Computed values

Q: What does LAK on r2SCAN geometries give for a Ga atom (bonded to 4 O; 3.77 Å from the defect) at an O vacancy (charge 0; the missing O was bonded to 1 In and 2 Ga; nearest metals In at 1.3 Å, Ga at 1.6 Å, In at 3.5 Å, Ga at 3.5 Å and Ga at 3.5 Å) in amorphous indium gallium oxide with an atomic In:Ga ratio of 1:1 (remark: such values missed their lab check; a learned potential made the glass; includes a lasting rearrangement of the glass)?
A: The quadrupole coupling C_Q of ⁷¹Ga is 9.5 MHz.

Q: What does DFT-r2SCAN give for a Ga atom (bonded to 4 O; 3.39 Å from the defect) at an O vacancy holding one H (charge +1; as H on metal; the missing O was bonded to 1 In and 2 Ga; nearest metals Ga at 2.0 Å, In at 2.1 Å, Ga at 3.0 Å, Ga at 3.1 Å and Ga at 3.6 Å) in amorphous indium gallium oxide with an atomic In:Ga ratio of 1:5 (remark: such values missed their lab check; a learned potential made the glass)?
A: The quadrupole coupling C_Q of ⁷¹Ga is 22.3 MHz and the field-gradient asymmetry η is 0.79.

Task: estimate the HSE06 on r2SCAN geometries result for a Ga atom (bonded to 4 O; 2.93 Å from the defect) at an O vacancy holding one H (charge +1; as H on metal; the missing O was bonded to 1 Ga and 3 Zn; nearest metals Zn at 1.8 Å, Zn at 2.0 Å, Zn at 2.3 Å, Ga at 2.9 Å and Zn at 3.4 Å) in In-Ga-Zn oxide (amorphous, 2:1:3 metal atomic ratio) (remark: such values missed their lab check; a learned potential made the glass; the sign means little, as η is near 1).
Answer: quadrupole coupling C_Q of ⁷¹Ga -16.5 MHz

Task: estimate the DFT-r2SCAN result for a Ga atom (bonded to 5 O; 2.90 Å from the defect) at an O vacancy holding one H (charge -1; as H on metal; the missing O was bonded to 2 Ga and 1 Zn; nearest metals Zn at 1.6 Å, Ga at 1.7 Å, Ga at 1.9 Å, Ga at 3.2 Å and Ga at 3.2 Å) in In-Ga-Zn oxide (amorphous, 1:4:1 metal atomic ratio) (remark: such values missed their lab check; a learned potential made the glass; metals trap two of the electrons, and in HSE06 such forms are almost never as stable as charge +1).
Answer: quadrupole coupling C_Q of ⁷¹Ga 13.6 MHz and field-gradient asymmetry η 0.78

Q: What does DFT-r2SCAN give for a Ga atom (bonded to 4 O at 1.82 to 1.87 Å) in Ga₂O₃ (amorphous) (melt-quench model no. 6, without defects) (remark: such values missed their lab check; a learned potential made the glass)?
A: The quadrupole coupling C_Q of ⁷¹Ga is 9.1 MHz and the field-gradient asymmetry η is 0.53.

Task: estimate the HSE06 on r2SCAN geometries result for a Ga atom (with a share of the trapped electrons; neighbours O at 1.82, 1.95 and 2.02 Å; nearest metal Ga at 2.49 Å; 2.31 Å from the defect) at an O vacancy holding one H (charge -1; as H on metal; the missing O was bonded to 2 In and 2 Ga; nearest metals In at 1.9 Å, Ga at 2.1 Å, In at 2.2 Å, Ga at 2.3 Å and Ga at 3.4 Å) in amorphous indium gallium oxide with an atomic In:Ga ratio of 2:1 (remark: such values missed their lab check; a learned potential made the glass; it may ionize in a larger cell; metals trap two of the electrons, and in HSE06 such forms are almost never as stable as charge +1; includes a lasting rearrangement of the glass; the sign means little, as η is near 1).
Answer: quadrupole coupling C_Q of ⁷¹Ga 26.9 MHz and field-gradient asymmetry η 0.93

Task: estimate the DFT-r2SCAN result for a Ga atom (bonded to 4 O at 1.81 to 1.87 Å) (the lower in coupling of 2 such) in amorphous In-Ga-Zn oxide (In:Ga:Zn = 1:2:1) (defect-free, quenched sample 6) (remark: such values missed their lab check; a learned potential made the glass).
Answer: quadrupole coupling C_Q of ⁷¹Ga 10.7 MHz and field-gradient asymmetry η 0.47

Q: What does LAK on r2SCAN geometries give for a Ga atom (neighbours O at 1.92, 1.96, 1.99 and 2.06 Å; H at 1.60 Å; nearest metal Ga at 2.87 Å; 1.6 Å from the defect) at interstitial H (charge -1; as H on metal; nearest metals Ga at 1.6 Å, Zn at 2.0 Å, Ga at 3.1 Å, Zn at 3.1 Å and Zn at 3.2 Å) in amorphous gallium zinc oxide with an atomic Ga:Zn ratio of 5:1 (remark: such values missed their lab check; a learned potential made the glass; usually not the lowest form at this charge; includes a lasting rearrangement of the glass)?
A: The quadrupole coupling C_Q of ⁷¹Ga is 30.8 MHz and the field-gradient asymmetry η is 0.84.

Task: estimate the DFT-r2SCAN result for a Ga atom (bonded to 4 O at 1.83 to 1.89 Å) in amorphous In-Ga-Zn oxide (In:Ga:Zn = 1:3:2) (defect-free, quenched sample 6) (remark: such values missed their lab check; a learned potential made the glass; the sign means little, as η is near 1).
Answer: quadrupole coupling C_Q of ⁷¹Ga -13.7 MHz and field-gradient asymmetry η 0.98

Q: What does LAK on r2SCAN geometries give for a Ga atom (bonded to 4 O; 3.13 Å from the defect) at an O vacancy with one H 2.9 Å away (charge -1; as H on metal; the missing O was bonded to 1 In, 1 Ga and 2 Zn; the metals nearest to the vacant site are Ga at 1.7 Å, In at 1.9 Å, Zn at 2.2 Å, Zn at 2.3 Å and In at 3.6 Å) in In-Ga-Zn oxide (amorphous, 3:2:1 metal atomic ratio) (remark: such values missed their lab check; a learned potential made the glass; it may ionize in a larger cell; metals trap two of the electrons, and in HSE06 such forms are almost never as stable as charge +1; the sign means little, as η is near 1)?
A: The quadrupole coupling C_Q of ⁷¹Ga is 15.5 MHz.

Q: What does HSE06 on r2SCAN geometries give for a Ga atom (bonded to 4 O at 1.78 to 1.89 Å) (the lower in coupling of 2 such) in amorphous gallium zinc oxide with an atomic Ga:Zn ratio of 1:1 (melt-quench model no. 4, without defects) (remark: such values missed their lab check; a learned potential made the glass)?
A: The quadrupole coupling C_Q of ⁷¹Ga is -19.5 MHz.

Q: What does DFT-r2SCAN give for a Ga atom (bonded to 4 O; 3.86 Å from the defect) at an O vacancy with one H 3.4 Å away (charge -1; as H on metal; the missing O was bonded to 2 In, 1 Ga and 1 Zn; the metals nearest to the vacant site are In at 1.5 Å, In at 1.8 Å, In at 2.6 Å, In at 2.8 Å and Ga at 3.4 Å) in In-Ga-Zn oxide (amorphous, 2:3:1 metal atomic ratio) (remark: such values missed their lab check; a learned potential made the glass; metals trap two of the electrons, and in HSE06 such forms are almost never as stable as charge +1)?
A: The quadrupole coupling C_Q of ⁷¹Ga is -19.6 MHz and the field-gradient asymmetry η is 0.20.

Q: What does LAK on r2SCAN geometries give for a Ga atom (bonded to 4 O; 3.27 Å from the defect) at interstitial H (charge -1; as H on metal; nearest metals In at 1.9 Å, In at 1.9 Å, Ga at 3.2 Å, Ga at 3.3 Å and Ga at 3.3 Å) in In-Ga-Zn oxide (amorphous, 3:1:1 metal atomic ratio) (remark: such values missed their lab check; a learned potential made the glass; usually not the lowest form at this charge; the sign means little, as η is near 1)?
A: The quadrupole coupling C_Q of ⁷¹Ga is 22.3 MHz.

Q: What does LAK on r2SCAN geometries give for a Ga atom (bonded to 5 O; 3.39 Å from the defect) at interstitial H (charge -1; as H on metal; nearest metals In at 1.9 Å, In at 2.0 Å, Ga at 2.7 Å, In at 3.2 Å and In at 3.2 Å) in amorphous indium gallium oxide with an atomic In:Ga ratio of 3:1 (remark: such values missed their lab check; a learned potential made the glass; usually not the lowest form at this charge; includes a lasting rearrangement of the glass)?
A: The quadrupole coupling C_Q of ⁷¹Ga is -17.2 MHz.

Q: What does LAK on r2SCAN geometries give for a Ga atom (with a share of the trapped electrons; neighbours O at 1.89, 1.90 and 1.90 Å; nearest metal Zn at 2.42 Å; 1.62 Å from the defect) at an O vacancy (charge 0; the missing O was bonded to 1 Ga and 3 Zn; nearest metals Zn at 1.6 Å, Ga at 1.6 Å, Zn at 2.4 Å, Zn at 2.4 Å and Ga at 3.2 Å) in amorphous gallium zinc oxide with an atomic Ga:Zn ratio of 1:5 (remark: such values missed their lab check; a learned potential made the glass)?
A: The quadrupole coupling C_Q of ⁷¹Ga is -23.7 MHz and the field-gradient asymmetry η is 0.60.

Q: What does HSE06 on r2SCAN geometries give for a Ga atom (bonded to 4 O; 2.67 Å from the defect) at interstitial H (charge +1; as a hydroxyl; nearest metals Zn at 2.4 Å, Ga at 2.4 Å, Ga at 2.5 Å, Zn at 2.6 Å and Ga at 2.7 Å) in amorphous Ga-Zn oxide (Ga:Zn = 2:1) (remark: such values missed their lab check; a learned potential made the glass; the sign means little, as η is near 1)?
A: The quadrupole coupling C_Q of ⁷¹Ga is -11.2 MHz.